Calculated properties

At the RPBE on rev-vdW-DF2 geometries level, single Pd atom on freestanding pristine monolayer 1H-TaS2 (remark: not checked against measurements) shows a penetration barrier through the sheet from the landing site of 3.43 eV.